Formula & Space group & Theory & Remark & Result \\
\hline
monoclinic ZnNiSi2O6 (010) surface & C2/c & r2SCAN meta-GGA & - & surface energy 0.94 J/m^2 \\
cubic Ta-W-Os compound Ta2WOs & Fm-3m & r2SCAN meta-GGA & - & volume 16.3 Å3/atom \\
orthorhombic Nb2Sb24O41 & P222 & r2SCAN meta-GGA & without LO-TO splitting & ω_max(Γ) 806 cm⁻¹ \\
orthorhombic BeB2C2 & Pmmn & HSE06 hybrid DFT & - & calculated minimum vertical gap between the valence and conduction bands 1.66 eV; mass density 2.35 g cm⁻³; energy relative to competing phases 30 meV per atom \\